DFT results

formula; system; functional; remark; d_avg of the bonds involved in the stretching mode [Å]
hydroxylated (101) face of α-cristobalite SiO2 with 4.9 OH nm⁻² present as single silanols; "band of the antisymmetric C-H stretch of CH3 bonded to N (the higher in wavenumber of 2 such; 3 modes per cell) at the reacting site before the step O-Hf(C5H5)(NMe2)2* → O-HfH(C5H5)(NMe2)* + MeN=CH2 (earlier: HfCp(NMe2)3 binds at O-H and loses NMe2 as HNMe2), cell area 1.6 nm²"; rev-vdW-DF2; -; 1.101
β-Si3N4(0001) with 6.0 NH2 and 6.0 NH per nm²; band of the N-H stretch of NH bonded to two Si (one mode per cell) at the reacting site after the step N-HfCl3* + NH3 → N-HfCl2(NH2)* + HCl (earlier: HfCl4 binds at N-H and loses Cl as HCl), 1.5 nm² cell; rev-vdW-DF2; the product may have lower forms; 1.026
otherwise H-covered Si(001)-2×1; band of the symmetric As-H stretch of AsH2 bonded to Ge (one mode per cell) at the reacting site after the step AsH3(g) → AsH2* + H* (at the two atoms of one dimer (bare Ge and bare Ge)), 2.4 nm² cell; rev-vdW-DF2; the product may have lower forms; 1.538
hydroxylated (001)-oriented monoclinic HfO2 surface with 7.6 × 10¹⁴ bridging OH/cm²; band of the Hf-Cl stretch of Cl bonded to Hf (2 modes per cell) at the reacting site after the step O-H* + HfCl4 → O-HfCl3* + HCl, cell area 1.1 nm²; DFT-PBEsol; the product may have lower forms; 2.387
otherwise hydrogen-terminated Ge(110) surface; band of the Ge-H stretch of GeH bonded to three Ge (2 modes per cell) at the reacting site after the step PH3(g) → PH2* + H* (at two bonded surface atoms (bare Ge and bare Ge)), cell area 1.4 nm²; rev-vdW-DF2; the product may have lower forms; 1.559